compound & space group & case & theory & lowest r2SCAN phonon frequency among zone-center optical and cell-doubling modes [cm^-1] \\
\hline
tetragonal BaS$_{3}$ & P-42$_{1}$m, No. 113 & element: Ba & r²SCAN & 38 \\